Relaxed structures from a DFT study of an O vacancy near the interface of amorphous Al2O3 on ZnO(11-20)

They can include metastable forms and reference structures, such as a clean host or a free molecule. Learned potentials proposed many of the starting structures, and made any amorphous part.

A periodic cell (Al50O138Zn64, charge +1, net moment 1 μB), relaxed in r2SCAN:
252
Lattice="11.2082 0 0 0 10.4233 0 0 0 24.4161" pbc="T T T"
Zn 7.59 2.619 0.221
O 7.654 4.674 0.316
O 3.897 7.156 0.515
O 9.633 1.71 0.573
Zn 3.772 5.159 0.625
O 7.536 10.083 0.601
Zn 1.82 2.599 0.741
O 1.807 4.613 0.677
O 3.756 2.085 0.838
Zn 1.968 7.928 0.758
O 1.962 9.826 0.767
Zn 9.505 10.198 0.768
Zn 7.592 8.019 0.896
Zn 3.704 0.081 0.955
O 9.398 7.261 0.975
Zn 9.313 5.24 1.101
Zn 6.684 5.173 2.042
O 6.756 2.144 2.107
O 4.782 4.646 2.213
Zn 6.698 0.182 2.32
Zn 10.357 2.483 2.266
O 6.656 7.146 2.328
Zn 4.814 7.8 2.262
O 4.879 9.793 2.312
O 1.042 1.958 2.36
Zn 4.883 2.681 2.378
O 10.424 4.474 2.425
O 1.125 7.15 2.387
O 10.406 9.757 2.423
Zn 1.05 10.394 2.361
Zn 1.047 5.195 2.466
Zn 10.499 7.813 2.529
Zn 7.624 2.629 3.826
O 7.59 4.601 3.759
O 7.606 9.766 3.847
O 3.93 1.945 3.912
O 9.469 1.943 3.919
Zn 3.926 5.208 3.916
O 3.915 7.181 3.889
Zn 7.612 7.774 3.94
Zn 2.052 2.551 3.957
O 2.071 4.531 3.964
Zn 9.46 5.148 4.049
O 9.476 7.122 4.032
Zn 2.056 7.805 4.006
O 2.05 9.774 3.956
Zn 3.917 10.384 3.959
Zn 9.462 10.396 4.021
O 6.731 1.94 5.457
Zn 10.455 2.538 5.528
Zn 4.862 2.564 5.541
O 4.851 4.541 5.514
Zn 6.72 5.164 5.455
Zn 4.848 7.767 5.54
O 4.863 9.742 5.542
Zn 6.722 10.381 5.51
O 1.116 1.923 5.565
O 10.467 4.512 5.589
Zn 1.127 5.146 5.599
O 1.119 7.124 5.595
O 6.707 7.135 5.555
Zn 10.46 7.756 5.616
O 10.458 9.731 5.571
Zn 1.111 10.369 5.577
O 3.938 1.915 7.149
Zn 7.673 2.535 7.085
O 7.666 4.512 7.069
O 7.673 9.72 7.101
O 9.538 1.901 7.157
Zn 2.069 2.54 7.172
O 2.072 4.515 7.205
Zn 3.937 5.148 7.153
Zn 9.538 5.122 7.22
O 3.934 7.123 7.166
O 9.524 7.097 7.21
Zn 2.068 7.746 7.207
Zn 7.664 7.743 7.158
O 2.07 9.722 7.169
Zn 9.534 10.348 7.194
Zn 3.93 10.359 7.155
O 6.768 1.899 8.735
Zn 4.909 2.546 8.732
Zn 6.748 5.13 8.689
Zn 6.75 10.342 8.715
O 1.163 1.913 8.822
Zn 10.494 2.509 8.75
O 4.874 4.522 8.784
O 10.494 4.482 8.829
Zn 1.151 5.117 8.835
O 6.742 7.103 8.8
Zn 4.88 7.747 8.769
Zn 10.508 7.727 8.773
O 4.886 9.721 8.758
O 10.503 9.701 8.785
Zn 1.149 10.355 8.777
O 1.164 7.098 8.854
Zn 7.726 2.517 10.314
O 7.704 4.491 10.285
O 7.714 9.671 10.292
Zn 3.956 10.367 10.348
O 9.579 1.828 10.389
O 4.014 1.93 10.374
Zn 2.154 2.558 10.379
Zn 3.96 5.144 10.394
O 3.992 7.122 10.434
O 9.586 7.067 10.386
Zn 2.124 7.738 10.421
Zn 7.719 7.703 10.366
O 2.104 9.705 10.363
Zn 9.583 10.261 10.415
O 2.084 4.54 10.488
Zn 9.58 5.077 10.465
Zn 10.63 2.39 11.9
Zn 6.862 5.104 11.947
O 6.817 1.849 12.028
Zn 4.919 2.504 12.015
Zn 10.518 7.608 12.009
Zn 4.901 7.775 12.047
O 10.588 9.633 12.049
O 4.948 9.774 11.969
Zn 6.837 10.256 11.952
O 1.304 1.84 12.069
O 10.567 4.343 12.088
O 4.954 4.525 12.072
Zn 1.268 10.27 12.052
Zn 1.198 5.107 12.195
O 6.755 7.097 12.165
O 1.254 7.155 12.234
O 8.023 4.132 13.128
O 9.234 6.49 13.123
O 8.089 9.352 13.13
O 2.665 9.457 13.222
O 9.329 1.512 13.416
O 3.732 1.67 13.364
Al 7.783 2.446 13.414
O 2.515 4.242 13.427
Al 7.908 7.61 13.445
O 3.8 6.812 13.45
Al 4.154 10.377 13.538
Al 2.162 2.471 13.575
Al 9.676 4.825 13.634
Al 4.086 5.047 13.559
Al 2.319 7.783 13.563
Al 9.717 10.011 13.635
O 0.665 2.893 14.421
O 0.176 5.543 14.425
O 11.146 0.306 14.53
O 9.988 8.416 14.522
O 5.467 10.033 14.589
Al 10.458 1.974 14.825
O 6.884 2.006 14.872
O 4.932 4.321 14.92
O 9.528 3.66 15.059
Al 11.094 7.131 15.073
O 1.363 8.128 15.057
O 7.535 7.445 15.21
Al 6.784 0.284 15.435
Al 1.268 4.375 15.423
Al 1.054 9.881 15.615
O 8.539 10.178 15.669
O 2.464 0.416 15.751
O 2.698 5.657 15.91
O 2.477 3.113 16.044
Al 6.219 3.262 15.972
Al 8.881 8.332 15.953
Al 3.807 4.206 16.346
O 6.983 4.876 16.278
Al 6.506 6.575 16.386
O 5.164 7.745 16.414
O 10.109 7.008 16.54
O 10.13 1.807 16.61
Al 9.821 3.55 16.798
Al 3.166 1.572 16.902
O 4.742 2.713 16.93
O 0.194 4.423 16.914
Al 3.677 6.792 16.897
O 11.058 9.638 17.024
O 6.393 0.134 17.145
Al 9.549 0.224 17.176
O 7.436 2.795 17.405
O 4.615 5.402 17.534
Al 5.001 9.197 17.623
O 8.815 8.773 17.759
O 3.962 0.15 17.919
O 1.004 7.126 17.877
Al 10.65 8.121 17.912
Al 7.443 4.66 18.007
O 7.214 6.564 18.045
O 9.259 4.515 18.246
Al 11.121 5.706 18.165
O 3.542 7.988 18.165
Al 7.08 1.314 18.287
O 2.139 1.642 18.458
O 8.756 0.67 18.754
O 2.754 4.219 18.881
Al 7.583 8.054 18.898
Al 4.487 4.549 19.094
Al 2.071 7.833 19.089
O 6.079 9.04 19.13
Al 2.774 0.16 19.223
Al 1.344 3.035 19.185
O 10.154 6.988 19.2
O 6.246 4.179 19.281
O 10.856 2.399 19.512
O 1.52 9.416 19.477
O 0.409 4.705 19.564
O 6.316 1.47 19.944
Al 9.955 3.998 19.92
Al 9.577 1.414 20.153
O 8.571 2.847 20.294
O 2.146 6.719 20.398
Al 5.702 10.244 20.437
Al 6.903 3.154 20.597
Al 2.266 4.879 20.639
O 8.017 7.789 20.565
O 3.925 10.312 20.669
O 4.15 4.807 20.816
O 1.846 3.044 20.914
Al 9.587 6.95 20.892
O 9.443 5.187 21.139
O 11.031 7.947 21.631
O 10.056 0.781 21.783
O 6.828 4.356 21.905
O 6.604 9.675 21.853
Al 1.579 7.177 22.048
O 1.406 0.133 22.112
Al 1.727 1.933 22.206
Al 5.244 5.098 22.151
O 5.457 6.849 22.184
Al 7.066 7.833 22.16
Al 11.037 9.717 22.212
O 1.695 5.352 22.297
Al 3.178 10.093 22.341
O 2.933 8.262 22.535
O 3.36 1.553 22.71
O 8.605 6.93 22.749
Al 8.582 4.835 22.785
O 8.837 3.087 22.945
Al 10.12 2.046 23.317
O 0.627 2.538 23.446
Al 4.563 7.917 23.437
O 4.564 4.175 23.514
O 6.126 1.583 23.616
O 4.509 9.792 23.602
Al 6.332 10.179 23.617
Al 4.558 2.401 23.688
O 10.243 5.29 23.726
O 10.236 9.206 23.682
Al 0.794 5.206 23.765
O 0.786 7.061 23.844
Al 10.143 7.377 23.754
O 6.392 8.252 23.834

A periodic cell (Al50O138Zn64), relaxed in r2SCAN:
252
Lattice="11.2082 0 0 0 10.4233 0 0 0 24.4161" pbc="T T T"
Zn 7.588 2.665 0.266
O 7.601 4.657 0.383
O 3.942 7.191 0.5
O 9.576 1.8 0.566
Zn 3.809 5.195 0.626
O 7.523 10.127 0.619
O 1.833 4.671 0.706
O 1.973 9.874 0.716
O 3.784 2.119 0.819
Zn 1.858 2.659 0.788
Zn 2.011 7.969 0.802
Zn 9.472 10.278 0.804
Zn 7.576 8.06 0.917
Zn 3.718 0.118 0.98
O 9.37 7.266 0.979
Zn 9.277 5.243 1.062
O 6.733 2.148 2.129
Zn 6.672 5.182 2.09
O 4.762 4.665 2.233
Zn 10.351 2.524 2.288
O 6.649 7.165 2.333
Zn 4.809 7.811 2.296
O 4.867 9.801 2.325
Zn 1.052 10.412 2.341
Zn 6.681 0.196 2.356
O 1.029 1.975 2.356
Zn 4.875 2.705 2.404
O 10.418 4.512 2.391
O 1.118 7.19 2.385
O 10.402 9.787 2.419
Zn 1.038 5.236 2.495
Zn 10.479 7.837 2.53
Zn 7.606 2.631 3.848
O 7.579 4.603 3.791
O 3.902 1.948 3.911
O 9.453 1.947 3.915
Zn 3.902 5.209 3.94
O 3.891 7.181 3.898
O 2.028 9.783 3.942
O 7.601 9.763 3.86
Zn 2.026 2.556 3.973
O 2.046 4.534 3.978
Zn 9.451 5.155 4.04
O 9.468 7.129 4.029
Zn 2.036 7.814 4.03
Zn 7.601 7.773 3.964
Zn 3.897 10.39 3.975
Zn 9.455 10.4 4.037
O 6.703 1.922 5.46
Zn 10.424 2.529 5.541
Zn 4.838 2.552 5.548
O 4.829 4.529 5.53
Zn 6.699 5.152 5.484
O 4.846 9.727 5.54
Zn 6.708 10.363 5.529
O 1.083 1.909 5.561
O 10.44 4.503 5.588
Zn 1.099 5.138 5.616
O 1.093 7.115 5.6
O 6.688 7.124 5.569
Zn 10.432 7.744 5.635
Zn 4.828 7.753 5.555
O 10.434 9.719 5.589
Zn 1.086 10.357 5.578
O 3.903 1.894 7.147
Zn 7.64 2.51 7.091
O 7.636 4.488 7.097
O 7.648 9.693 7.122
Zn 3.9 10.339 7.146
O 9.502 1.875 7.158
Zn 2.035 2.519 7.166
O 2.042 4.494 7.218
Zn 3.909 5.124 7.17
Zn 9.509 5.098 7.224
O 3.905 7.099 7.17
O 9.497 7.074 7.226
Zn 2.039 7.724 7.218
Zn 7.636 7.718 7.185
O 2.038 9.7 7.173
Zn 9.508 10.322 7.221
O 6.724 1.858 8.729
Zn 4.873 2.519 8.729
Zn 6.713 5.103 8.712
O 4.857 9.688 8.74
Zn 6.726 10.3 8.742
O 1.119 1.876 8.804
Zn 10.451 2.474 8.754
O 10.457 4.448 8.839
O 4.84 4.492 8.807
Zn 1.112 5.093 8.839
O 6.717 7.075 8.832
Zn 4.854 7.715 8.77
Zn 10.468 7.696 8.799
O 10.457 9.67 8.829
Zn 1.102 10.319 8.778
O 1.126 7.071 8.86
Zn 2.109 2.538 10.335
Zn 7.684 2.479 10.29
O 7.657 4.455 10.318
O 7.678 9.627 10.33
Zn 3.896 10.349 10.294
O 9.527 1.779 10.384
O 3.969 1.91 10.379
Zn 3.923 5.102 10.418
O 9.558 7.028 10.424
O 3.956 7.077 10.423
Zn 2.094 7.704 10.419
Zn 7.692 7.663 10.407
O 2.053 9.67 10.377
O 2.038 4.513 10.503
Zn 9.537 5.04 10.465
Zn 9.549 10.209 10.479
Zn 10.557 2.343 11.899
O 4.894 9.714 11.881
O 1.23 1.786 12.008
O 6.782 1.798 12.002
Zn 4.887 2.482 12.012
Zn 6.814 5.072 11.976
Zn 4.889 7.714 12.018
Zn 6.797 10.188 11.996
O 10.516 4.298 12.097
O 4.903 4.491 12.125
Zn 10.47 7.586 12.052
O 10.533 9.59 12.149
Zn 1.203 10.203 12.063
Zn 1.137 5.104 12.187
O 1.226 7.145 12.245
O 6.731 7.055 12.237
O 7.982 4.099 13.166
O 9.205 6.469 13.19
O 8.073 9.295 13.174
O 2.629 9.447 13.273
O 9.328 1.495 13.428
O 3.666 1.611 13.353
Al 2.095 2.421 13.447
Al 7.772 2.395 13.357
O 2.456 4.175 13.41
O 3.782 6.78 13.42
Al 4.159 10.328 13.437
Al 7.872 7.576 13.536
Al 9.647 4.794 13.639
Al 4.004 5.016 13.612
Al 2.312 7.754 13.563
Al 9.656 9.954 13.789
O 0.188 5.491 14.368
O 5.538 10.005 14.404
O 0.69 2.787 14.462
O 11.145 0.27 14.584
O 10.003 8.345 14.662
O 6.851 1.979 14.798
Al 10.426 1.927 14.871
O 4.869 4.159 14.915
O 9.549 3.637 15.07
Al 11.124 7.044 15.116
O 1.39 8.054 15.087
Al 6.826 0.229 15.336
O 7.545 7.444 15.312
Al 1.284 4.326 15.355
O 8.585 10.254 15.575
O 2.752 5.583 15.699
Al 1.011 9.786 15.654
Al 6.239 3.301 15.813
O 2.424 0.248 16.043
Al 9.006 8.105 16.149
O 2.443 3.107 16.166
O 6.869 4.931 16.22
Al 3.782 4.216 16.362
Al 6.38 6.637 16.408
O 4.987 7.744 16.376
O 10.222 6.8 16.619
O 10.046 1.806 16.696
Al 9.914 3.596 16.793
O 0.253 4.451 16.875
Al 3.368 6.834 16.94
O 6.228 0.108 16.984
Al 2.995 1.6 16.974
O 4.671 2.632 17.02
O 11.016 9.574 17.015
Al 9.468 0.164 17.175
O 7.124 2.744 17.357
O 4.473 5.458 17.541
Al 4.972 9.222 17.588
O 1.634 6.85 17.715
O 8.568 8.891 17.678
Al 7.34 4.598 17.916
Al 5.85 1.584 17.952
Al 0.064 5.996 17.957
O 7.134 6.571 18.047
O 4.129 0.367 18.109
O 9.11 4.435 18.156
O 3.622 8.187 18.259
O 2.08 1.657 18.584
Al 10.945 9.121 18.73
Al 7.512 8.097 18.858
O 2.764 4.258 18.983
O 9.833 0.069 19.116
Al 4.465 4.679 19.137
Al 2.174 7.776 19.1
O 6.047 9.079 19.113
Al 1.323 3.178 19.212
O 6.181 4.198 19.245
O 10.571 7.428 19.177
Al 2.784 0.178 19.276
O 1.432 9.385 19.322
O 0.326 4.873 19.391
O 10.891 2.542 19.562
O 6.079 1.537 19.823
Al 9.922 4.071 19.767
Al 9.768 1.414 20.243
O 8.566 2.713 20.182
Al 5.673 10.275 20.395
Al 6.907 3.106 20.48
O 2.164 6.781 20.475
O 8.106 7.848 20.489
Al 2.33 4.94 20.741
O 3.872 10.259 20.692
Al 9.724 7.086 20.77
O 4.178 4.916 20.862
O 1.789 3.172 20.976
O 9.448 5.316 20.956
O 11.091 8.071 21.663
O 6.888 4.358 21.794
O 6.621 9.738 21.801
O 10.144 0.887 21.928
O 1.441 0.185 22.081
Al 1.604 7.247 22.13
Al 7.125 7.886 22.109
Al 1.749 2.005 22.233
Al 5.34 5.127 22.154
O 5.53 6.886 22.165
Al 11.066 9.799 22.344
O 1.742 5.428 22.369
Al 3.201 10.141 22.398
Al 8.664 4.93 22.608
O 2.97 8.315 22.572
O 3.4 1.607 22.677
O 8.63 6.958 22.701
O 8.954 3.227 22.851
Al 10.157 2.158 23.349
Al 4.626 7.958 23.436
O 0.68 2.576 23.511
O 4.632 4.213 23.506
O 6.175 1.633 23.585
O 4.555 9.843 23.612
Al 6.372 10.23 23.599
Al 4.603 2.441 23.681
O 10.263 5.377 23.677
O 10.209 9.234 23.742
Al 0.813 5.277 23.816
Al 10.128 7.402 23.777
O 6.456 8.313 23.785
O 0.793 7.133 23.877

A periodic cell (Al50O138Zn64, charge +2), relaxed in r2SCAN:
252
Lattice="11.2082 0 0 0 10.4233 0 0 0 24.4161" pbc="T T T"
Zn 7.57 2.662 0.268
O 3.934 7.185 0.52
O 9.58 1.78 0.58
O 7.552 4.604 0.554
Zn 3.814 5.184 0.623
O 7.513 10.098 0.645
O 1.828 4.666 0.717
O 3.77 2.117 0.833
Zn 1.844 2.648 0.779
Zn 1.994 7.959 0.785
O 1.97 9.861 0.764
Zn 9.463 10.258 0.793
Zn 7.566 8.012 0.907
Zn 3.718 0.113 0.967
Zn 9.268 5.214 1.035
O 9.365 7.244 0.982
O 6.706 2.119 2.183
Zn 6.639 5.185 2.171
Zn 10.335 2.525 2.28
O 4.725 4.665 2.269
Zn 4.793 7.813 2.292
O 4.843 9.802 2.346
Zn 6.667 0.172 2.36
O 1.019 1.983 2.367
Zn 4.86 2.703 2.405
O 10.405 4.515 2.405
O 1.108 7.19 2.399
O 6.635 7.177 2.369
O 10.386 9.783 2.431
Zn 1.031 10.417 2.352
Zn 1.026 5.236 2.483
Zn 10.466 7.831 2.514
O 3.885 1.965 3.932
O 9.448 1.96 3.927
Zn 7.595 2.634 3.861
O 7.567 4.606 3.859
O 3.878 7.199 3.914
O 7.59 9.776 3.892
Zn 2.011 2.573 3.971
O 2.019 4.551 3.993
Zn 3.872 5.226 3.956
Zn 9.439 5.168 4.036
O 9.462 7.142 4.038
Zn 2.022 7.831 4.027
Zn 7.596 7.789 3.977
O 2.009 9.799 3.966
Zn 3.876 10.406 3.975
Zn 9.443 10.412 4.035
O 6.691 1.943 5.487
Zn 10.415 2.554 5.543
O 4.81 4.552 5.546
Zn 6.679 5.178 5.519
O 4.829 9.753 5.547
Zn 6.69 10.385 5.545
O 1.073 1.934 5.569
Zn 4.829 2.576 5.554
O 10.424 4.527 5.597
Zn 1.078 5.164 5.622
O 1.083 7.141 5.609
O 6.679 7.15 5.59
Zn 4.82 7.78 5.557
Zn 10.422 7.769 5.634
O 10.418 9.744 5.598
Zn 1.068 10.382 5.589
Zn 7.637 2.534 7.109
O 7.627 4.511 7.117
O 7.637 9.72 7.132
O 3.895 1.921 7.153
O 9.499 1.901 7.162
Zn 2.029 2.546 7.172
O 2.028 4.52 7.216
Zn 9.496 5.125 7.234
Zn 3.892 5.152 7.186
O 3.897 7.125 7.17
O 9.492 7.1 7.226
Zn 7.632 7.747 7.202
Zn 2.033 7.753 7.224
O 2.026 9.728 7.176
Zn 9.495 10.348 7.233
Zn 3.885 10.366 7.152
O 6.721 1.879 8.734
Zn 4.872 2.538 8.739
Zn 6.705 5.126 8.735
O 4.85 9.711 8.729
O 1.116 1.898 8.799
Zn 10.448 2.496 8.767
O 4.833 4.512 8.803
O 10.449 4.469 8.834
Zn 1.102 5.114 8.849
O 6.714 7.097 8.837
Zn 4.851 7.739 8.776
Zn 10.462 7.718 8.808
O 10.448 9.691 8.825
Zn 1.09 10.341 8.792
Zn 6.718 10.321 8.765
O 1.121 7.092 8.852
Zn 2.108 2.549 10.347
Zn 7.685 2.485 10.31
O 7.658 4.462 10.311
O 7.674 9.643 10.33
Zn 3.891 10.362 10.299
O 9.53 1.788 10.377
O 3.969 1.924 10.373
Zn 3.923 5.108 10.435
O 9.556 7.039 10.413
O 3.952 7.082 10.405
Zn 2.091 7.714 10.427
Zn 7.69 7.68 10.428
O 2.052 9.68 10.363
O 2.039 4.524 10.484
Zn 9.535 5.051 10.482
Zn 9.544 10.215 10.499
Zn 10.559 2.334 11.914
O 4.896 9.706 11.852
O 1.237 1.782 11.993
O 6.786 1.798 11.997
Zn 4.893 2.482 12.025
Zn 6.819 5.068 11.989
Zn 4.889 7.712 12.013
Zn 6.794 10.183 12.033
O 10.529 4.295 12.073
O 4.91 4.492 12.112
Zn 10.468 7.586 12.061
O 10.548 9.587 12.131
Zn 1.212 10.201 12.074
Zn 1.144 5.101 12.199
O 1.231 7.144 12.222
O 6.735 7.053 12.212
O 8.003 4.088 13.138
O 8.107 9.267 13.134
O 9.206 6.453 13.154
O 2.646 9.433 13.246
O 3.674 1.596 13.333
O 9.34 1.488 13.408
Al 2.105 2.41 13.443
Al 7.783 2.39 13.359
O 2.472 4.16 13.373
O 3.787 6.773 13.392
Al 4.173 10.317 13.424
Al 7.881 7.561 13.525
Al 9.662 4.787 13.628
Al 4.007 5.012 13.617
Al 2.318 7.744 13.551
Al 9.665 9.94 13.792
O 0.203 5.489 14.345
O 5.594 10.003 14.335
O 0.694 2.785 14.44
O 11.166 0.26 14.561
O 10.013 8.322 14.648
O 6.861 1.976 14.793
Al 10.437 1.915 14.861
O 4.883 4.145 14.9
O 9.558 3.629 15.052
Al 11.147 7.037 15.116
O 1.405 8.051 15.071
Al 6.841 0.227 15.326
Al 1.292 4.316 15.348
O 7.555 7.424 15.295
O 8.602 10.254 15.541
Al 1.033 9.785 15.643
O 2.77 5.573 15.667
Al 6.244 3.287 15.818
O 2.458 0.24 16.011
O 2.456 3.096 16.141
Al 9.016 8.07 16.142
O 6.875 4.919 16.215
Al 3.794 4.205 16.349
Al 6.389 6.626 16.402
O 4.997 7.738 16.361
O 10.239 6.782 16.609
O 10.056 1.796 16.678
Al 9.921 3.586 16.778
O 0.263 4.441 16.858
Al 3.387 6.825 16.928
O 6.231 0.093 16.963
Al 3.012 1.591 16.959
O 4.683 2.62 17.004
O 11.038 9.575 16.998
Al 9.479 0.15 17.155
O 7.133 2.729 17.358
O 4.48 5.445 17.529
Al 4.989 9.209 17.588
O 1.658 6.839 17.698
O 8.578 8.888 17.654
Al 5.857 1.566 17.947
Al 7.351 4.59 17.909
Al 0.091 5.984 17.94
O 7.154 6.57 18.037
O 4.151 0.36 18.109
O 9.12 4.423 18.143
O 3.645 8.171 18.259
O 2.093 1.644 18.565
Al 10.977 9.13 18.713
Al 7.532 8.096 18.853
O 2.774 4.242 18.977
O 9.847 0.058 19.11
Al 4.473 4.671 19.131
O 10.604 7.433 19.148
Al 2.193 7.763 19.092
O 6.069 9.078 19.114
Al 1.337 3.159 19.199
O 6.192 4.198 19.24
Al 2.804 0.173 19.269
O 1.457 9.377 19.318
O 0.343 4.864 19.376
O 10.9 2.53 19.538
Al 9.941 4.061 19.74
O 6.096 1.53 19.823
Al 9.778 1.408 20.232
O 8.588 2.722 20.207
Al 5.685 10.268 20.398
Al 6.918 3.102 20.466
O 2.164 6.771 20.472
O 8.131 7.84 20.492
Al 2.333 4.926 20.731
Al 9.76 7.087 20.715
O 3.882 10.257 20.697
O 4.181 4.896 20.86
O 9.479 5.32 20.927
O 1.785 3.156 20.971
O 11.078 8.051 21.668
O 6.901 4.364 21.786
O 6.618 9.722 21.815
O 10.14 0.897 21.935
O 1.431 0.172 22.098
Al 5.341 5.117 22.149
Al 1.605 7.234 22.124
Al 7.119 7.866 22.109
Al 1.737 1.996 22.232
O 5.517 6.877 22.172
Al 11.049 9.791 22.341
O 1.751 5.416 22.368
Al 3.198 10.133 22.392
Al 8.679 4.939 22.533
O 2.962 8.306 22.585
O 3.386 1.598 22.696
O 8.583 6.904 22.732
O 8.92 3.249 22.922
Al 10.141 2.163 23.355
Al 4.616 7.945 23.439
O 0.67 2.584 23.515
O 4.642 4.206 23.518
O 6.165 1.615 23.625
O 4.545 9.833 23.626
Al 6.367 10.21 23.61
Al 4.595 2.433 23.689
O 10.263 5.366 23.671
O 10.188 9.211 23.737
Al 0.815 5.261 23.808
Al 10.113 7.375 23.764
O 6.442 8.298 23.797
O 0.787 7.118 23.881
